First-principles data

At the harmonic transition-state theory on r2SCAN+rVV10//rev-vdW-DF2 level, the reaction Co(EtCp)* → Co(cyclo[C(CHCH3)CHCHCHCH])* + H* on Co/Si-terminated CoSi2(110) (remark: the same calculation in rev-vdW-DF2 missed its lab check on barriers; the surface itself rearranges) shows a log10 k<sub>b</sub> (s⁻¹ per site, unit coverages) at 300 °C of 6.8.

At the PBEsol on r2SCAN geometries level, the Fe<sub>Ta</sub> defect in hexagonal N6 Ta5 in P6<sub>3</sub>/mcm (lowest-energy inequivalent site) (remark: not checked against measurements) shows a defect formation energy of dissolved Fe, chemical potentials fixed by bulk Fe and bulk Ta of 1.96 eV.

According to r2SCAN+rVV10, (0001)-oriented wurtzite Al<sub>0.67</sub>Sc<sub>0.33</sub>N between shorted (110)-oriented molybdenum electrodes (8 cation planes thick, ordered alloy with zigzag chains of the rarer cation, bcc Mo strained to fit the film, single domain, with Mg in place of all the outermost cations at its top interface, polarized toward the top interface, planes counted from the interface that the polarization points away from) (remark: not checked against measurements; an interface reacted) has an average cation Bader charge in cation layer 1 of 2.20 e, an average cation Bader charge in cation layer 2 of 2.24 e, an average cation Bader charge in cation layer 3 of 2.24 e, an average cation Bader charge in cation layer 4 of 2.24 e, an average cation Bader charge in cation layer 5 of 2.24 e and an average cation Bader charge in cation layer 6 of 2.23 e.

According to HSE06 hybrid DFT, the H interstitial at the SiO<sub>2</sub>/Si<sub>0.75</sub>Ge<sub>0.25</sub>(001) interface (Si<sub>0.75</sub>Ge<sub>0.25</sub> strained to Si) (distance to interface 2 = 0.9 Å, in a-SiO<sub>2</sub>, CN(O) = 1 at q = +1, CN(Si) = 1 at q = -1) (remark: one site in one model; its rebonding leaves an atom further out short of a bond) has a net magnetic moment (spin only) in charge state 0 of 1 μ_B, a H–Si bond length, the shortest bond of the H atom, in charge state 0 of 1.476 Å, a q<sub>IAO</sub>(H), charge state 0 of -0.19 e and a maximum on-site spin moment from Hirshfeld partitioning, on Si, charge state 0 of 0.46 μ_B.

According to TASK on r2SCAN+rVV10 geometries, a polar Pca2_1 Hf<sub>0.5</sub>Zr<sub>0.5</sub>O<sub>2</sub>(001) slab between the Ti faces of two TiN(111) electrodes shorted together (8-cation-plane film, ordered alloy, TiN (rock salt) strained in-plane to the film, abrupt interfaces, single domain, P referenced to cubic fluorite, top interface short of 1/2 O per outermost cation, P pointing toward the top interface) (remark: the same calculation in HSE06 missed its lab check; the film became distorted at an interface) has an E<sub>C</sub> − E<sub>F</sub> at the interface that the polarisation points away from of 1.20 eV and an n-type Schottky barrier with polarisation pointing towards the interface of 0.63 eV.

According to PBEsol ΔSCF on r2SCAN+rVV10 geometries, an F atom (bonded to 2 Hf of the surface) of reacted HF (split into F (on Hf) and H (on N)) on aminated (001)-oriented monoclinic HfO<sub>2</sub> with surface densities of 3.8 nm⁻² for bridging NH<sub>2</sub> and 3.8 nm⁻² for bridging OH (surface coverage 0.95 nm⁻²) (remark: its lab check passed, but had no case like this; the surface is metastable, as it has a lower form; other products may be lower) has a binding energy E<sub>b</sub> of the fluorine 1s level with respect to the vacuum level of the surface without adsorbates (calibrated to one measured line) of 689.29 eV.

At the HSE06 hybrid DFT level, Tc on Ga's site in zinc-blende GaP in F-43m (in its lowest form at each charge) (remark: not checked against measurements) shows a relaxation volume of the defect with charge +1, electron chemical potential at the VBM of -0.2 Å^3, a relaxation volume of the defect with charge +1, electron chemical potential at the CBM of -3.4 Å^3, a ∂E^f/∂ε<sub>biax</sub>, (001) plane, tensile ε > 0, q = +1, E<sub>F</sub> = VBM of 1 meV/% and a strain derivative of the defect formation energy under uniaxial tension along [110], charge state +1, Fermi level at the VBM of 1 meV/%.

At the rev-vdW-DF2 level, COOH adsorbed on the Mo(321) surface with 1.8 preadsorbed acetylacetonate ligands per nm² (1.67 nm² cell, acac: acetylacetonate) (remark: this method missed its lab check on clean surfaces; the layer has a lower arrangement that the search missed) shows a formation energy referenced to gas-phase H<sub>2</sub>O, CH<sub>4</sub> and H<sub>2</sub> of 0.31 eV.

At the r2SCAN+rVV10 level, the reaction Si-O + H2S → Si-SH + H-O of one molecule with one Si-O bond in amorphous La2Si2O7 (at one 1.61 Å bond picked for a low transition state, with the attacked Si bonded to 4 O, and the leaving O to 1 Si and 2 La at angles of 99° and 109° to the bond) (remark: not checked against measurements; a learned potential made the glass; other bonds change too; the search is unsure in glasses with a metal) shows an energy of the unreacted molecule adjacent to the bond vs. the isolated molecule and guest-free glass of 1.05 eV.

According to r2SCAN+rVV10, the reaction Ge-S + NH3 → Ge-NH2 + H-S of one molecule with one Ge-S bond in non-crystalline GeS<sub>2</sub> (one representative site, d(Ge–S) = 2.22 Å, ∠Ge–S–Ge = 100°, attacked Ge bound to 4 S, leaving S to 2 Ge) (remark: this method missed its lab check on reaction energies; a learned potential made the glass; other bonds change too) has a Gibbs free energy of reaction at 25 °C with each gas at 1 bar of 1.22 eV, a Gibbs free energy of reaction at 400 °C with each gas at 1 bar of 1.77 eV and a Gibbs free energy of reaction at 900 °C with each gas at 1 bar of 2.46 eV.

According to RPBE ΔSCF on r2SCAN+rVV10 geometries, a C atom (bonded to 2 H, C and Zn; one of 2 alike) of intact adsorbed ZnEt2 on bare Cu(111) (coverage 0.67 per nm²) (remark: not checked against measurements; at best metastable, as a reacted form is lower) has a core-level C 1s binding-energy shift (relative to C bonded to 2 H, C and Zn in gaseous ZnEt2, after adding the adsorbate-free surface's work function) of -1.77 eV.

According to DFT (PBEsol), Mg at the Ru(0001)/TiN(111) coincidence interface with Ti-terminated TiN (solute coverage 1 atom per 1.01 nm², 16:13 coincidence cell, 13.9° rotation, TiN strained 0.3% and 0.3%) (remark: the same calculation in r2SCAN missed its lab check; an idealized interface, with no sites tried inside the TiN; the conductor would break within itself first) has a Rice-Wang strengthening energy per solute atom (positive = strengthening, negative = embrittling), solute remaining on the Ru surface of -1.53 eV.

According to LAK on r2SCAN geometries, a Zn atom (bonded to 5 O; to 4 O without the defect; 3.44 Å from the defect) at an O vacancy (charge +2; the missing O was bonded to 2 In and 2 Zn; nearest metals Zn at 2.2 Å, In at 2.5 Å, Zn at 2.6 Å, In at 2.6 Å and Zn at 3.3 Å) in amorphous In-Zn-O with In:Zn = 1:2 (remark: such values missed their lab check; a learned potential made the glass) has a ⁶⁷Zn quadrupolar coupling constant C_Q of -7.8 MHz.

According to LAK on r2SCAN geometries, a Ga atom (neighbours O at 1.80, 1.92 and 1.93 Å; H at 1.53 Å; nearest metal Ga at 2.89 Å; 1.53 Å from the defect) at an O vacancy holding two H (charge +2; as one H on metal and a hydroxyl; the missing O was bonded to 2 In and 1 Ga; nearest metals Ga at 1.9 Å, In at 2.3 Å, In at 2.4 Å, In at 3.4 Å and Ga at 3.5 Å) in amorphous In-Ga-O with In:Ga = 1:2 (remark: such values missed their lab check; a learned potential made the glass; includes a lasting rearrangement of the glass) has a C_Q (e²qQ/h) of ⁷¹Ga of 35.0 MHz and an asymmetry parameter η of the electric field gradient tensor of 0.88.

According to ωB97M-V//ωB97X-D3(BJ), the gas-phase dissociation Mg(NHMe)(NEtMe) → Mg(NHMe) + NEtMe (remark: not checked against measurements) has a D_0 of 3.00 eV.

At the r2SCAN on HSE06 geometries level, the Si<sub>Al</sub>-Mg<sub>Al</sub> complex in theta-Al<sub>2</sub>O<sub>3</sub> (charge +1, spin 1/2, on the Al site with 4 O at a mean 1.77 Å and the Al site with 6 O at a mean 1.93 Å, about C1 symmetry, nucleus: O with 3 Al at 1.77 to 1.90 Å, 3.09 Å from the atom with the most spin) (remark: HSE06, which gave the structure, may spread the hole too far) shows a quadrupolar coupling constant χ of oxygen-17 of 2.10 MHz and a Voronoi spin population of the atom of 0.042 electrons.